DFT results

We ran DFT (LDA) on a Ge-on-N substitution (next to 5 Sc and 1 Y) in YSc2N3 [Cmcm] (1 out of 12) and found that its calculated gap between filled and empty levels is 0.000 eV.

When a Sn-on-In substitution (site 2 of 2) in Sc2In2AlN5 [R3m] (25% Sn-doped) is calculated with BLYP, the calculated gap between filled and empty levels is 0.000 eV.

We ran PBE+D3(BJ) on a neutral Ga vacancy in In3GaSe4 [P3m1] (32-atom cell) (remark: doubtful: the moment doesn't fit the electron count, so bands are partly filled on this k-mesh) and found that its calculated gap between filled and empty levels is 0.000 eV.

We ran GFN1-xTB (tight binding) on a Ga-on-Si substitution (site 3 of 4) in Ge2Si [P3m1] (25% Ga-doped) and found that its calculated gap between filled and empty levels is 0.000 eV.

We ran rev-vdW-DF2 on a neutral vacant Mn site in Sc2MnGeTe5 [P3m1] (36-site supercell) (remark: doubtful: the moment doesn't fit the electron count, so bands are partly filled on this k-mesh) and found that its calculated gap between filled and empty levels is 0.000 eV.

When a Bi-on-Se substitution (site 2 of 4) in ordered W0.5Mo0.5Se2 [P-3m1] (1 out of 24) is calculated with PBE+D3(BJ), the calculated gap between filled and empty levels is 0.000 eV.

When a Sb-on-Mo substitution in TiMoSeTe3 [P3m1] (1 out of 4) is calculated with rev-vdW-DF2, the calculated gap between filled and empty levels is 0.000 eV.

When Hf12AsS20Se3 [R3] is calculated with PBE0, the calculated gap between filled and empty levels is 1.166 eV and the largest spin moment on one atom is 0.326 μB.

We ran DFT-HSE06 on Ga substituting for Sn in HfSnS2Se2 [P3m1] (1 in 4) and found that its calculated gap between filled and empty levels is 0.000 eV.

When BiSi15 [P1] (middle pair) is calculated with DFT-PBEsol, the calculated gap between filled and empty levels is 0.000 eV.

We ran r²SCAN+rVV10 on an Ag-on-Hg substitution (site 1 of 2) in ordered Cd0.2Hg0.8Te [F222] (1 out of 12) and found that its calculated gap between filled and empty levels is 0.000 eV.

When Bi substituting for Sb in Sn2SbCl [R-3m] (1 in 7) is calculated with DFT-HSE06, the calculated gap between filled and empty levels is 0.000 eV.

We ran DFT-PBE on a Se-on-Sb substitution in GaAlAsSb [Pmm2] (25% Se-doped) and found that its calculated gap between filled and empty levels is 0.000 eV.

When a neutral vacant Sn site (site 2 of 2) in Sn2GeSi3N8 [Pm] (28-site supercell) is calculated with r²SCAN0, the calculated gap between filled and empty levels is 2.880 eV, the net spin moment of the cell is 4 μB and the largest spin moment on one atom is 0.627 μB.

We ran PBE+D3(BJ) on P substituting for Se in ZrSe2 [P-3m1] (under +0.75% of biaxial strain in the (0001) plane, 1 in 18) and found that its calculated gap between filled and empty levels is 0.000 eV.

We ran PBE0@PBE on Te substituting for Br in BiBr3 [P-31m] (16.7% Te) and found that its calculated gap between filled and empty levels is 1.774 eV, its net spin moment of the cell is 1 μB and its largest spin moment on one atom is 0.340 μB.

We ran DFT (LDA) on a neutral Mo vacancy in 2H-MoS2 [P63/mmc] (under +1.5% of biaxial strain in the (0001) plane, 24-atom cell) and found that its calculated gap between filled and empty levels is 0.000 eV.

We ran AM05 on a neutral vacant Si site (site 1 of 3) in ordered Sn0.125Si0.375Ge0.5 [I2_12_12_1] (32-site supercell) and found that its calculated gap between filled and empty levels is 0.000 eV.

When a neutral Si vacancy (site 6 of 8) in Ge3Si4 [Cm] (42-atom cell) is calculated with DFT-PBEsol, the calculated gap between filled and empty levels is 0.000 eV.

When As substituting for Si in TiPtSi [Pnma] (25% As) is calculated with SCAN, the calculated gap between filled and empty levels is 0.000 eV.

When a Ta-on-Ti substitution in Ti3MnO8 [P6_3mc] (1 out of 6) is calculated with PBE+U, the calculated gap between filled and empty levels is 1.448 eV.

When ordered In0.8Al0.2As [Cm] is calculated with DFT-PBE, the calculated gap between filled and empty levels is 0.000 eV.

When a Sn-on-As substitution in zinc-blende gallium(III) arsenide [F-43m] (1 out of 16) is calculated with DFT-PBE, the calculated gap between filled and empty levels is 0.000 eV.

We ran vdW-DF-cx on NaCl-type tin(II) selenide and found that its calculated gap between filled and empty levels is 0.041 eV.